1. Cr₂Hf₃N₅ [I4/mmm], (001) slab, 10.9 Å thick film: r²SCAN specific surface energy 1.13 J/m2
2. Ti₂ScCaBa₂O₉ [P3̄m1]: r²SCAN (remark: doubtful: the cell and its end members may not have kept one structure) alloy formation enthalpy from the P3̄m1 parent compounds Ba₃ScTi₂O₉ and Ca₃ScTi₂O₉ 8.270 meV per atom
3. AgRb₂Cl₇ [C2/m], (010) slab, 10.3 Å thick film: r2SCAN+D3(BJ)-ATM theoretical energy gap 0.84 eV
4. Ni₃Co₅Si₄ [Pm], neutral missing nickel atom (site 2 of 3), simulation box of 24 atoms: r²SCAN electronic density of states near the Fermi level (within about 0.4 eV) 0.772 states/eV per atom
5. GaHg₂CuS₄ [I4̄], silver dopant on a mercury site (site 2 of 2), x_Ag = 25%: r²SCAN a-axis lattice constant 5.659 Å, length of lattice vector c 10.82 Å, mean dopant-site bond length (CN = 4) 2.527 Å, volumetric strain based on volume per atom -1.498 %
6. MnTa₄Si [P4/mcc], (101) slab, 3.9 Å thick film: LDA electronic density of states near the Fermi level (within about 0.2 eV) 0.985 states/eV per atom
7. Ti7Fe4Co2 [C2/m]: r²SCAN (remark: doubtful) magnetization M 0.48 μB/atom
8. tetragonal molybdenum(IV) oxide, (110) slab, 6.5 Å thick film: HSE magnetization M 0.67 μB/atom
9. Ga₂Si₂O₇ [P2₁/c], (010) slab, 4.7 Å thick film: r2SCAN+D3(BJ) electron affinity χ 4.56 eV
10. PdCo₂La₆ [P3̄1m], (112̄0) slab, 10.4 Å thick film: r²SCAN electronic density of states near the Fermi level (within about 0.2 eV) 0.953 states/eV per atom
11. Ti₂Hf₃N₅ [I4/mmm], (001) slab, 11.0 Å thick film: HSE theoretical energy gap 0.00 eV
12. TaSiTe [P4/nmm], neutral Si-on-Ta antisite, 24-atom cell, from the pure elements: HSE (remark: doubtful: it includes the strain energy of another functional's geometry) formation energy 3.27 eV
13. Hf2ZrS3Se3 [R3], Mo substituting for Zr, 1 in 4: PBEsol+DMFT largest lasting magnetic moment of any d shell in the paramagnetic regime 1.760 μ_B, maximum instantaneous local moment of a d shell 2.324 μ_B
14. Zn₃Ni₂PtZr₃ [P31m]: r²SCAN a-axis lattice constant 6.955 Å, length of lattice vector c 3.461 Å
15. Ru₄MoTi₅ [P4/mmm], (101) slab, 12.0 Å thick film: optPBE-vdW (remark: doubtful: it includes the strain energy of another functional's geometry) specific surface energy 2.84 J/m2
16. Mo₅W₄Zr [P4/mmm], (101) slab, 9.3 Å thick film: r²SCAN electronic density of states near the Fermi level (within about 0.2 eV) 0.852 states/eV per atom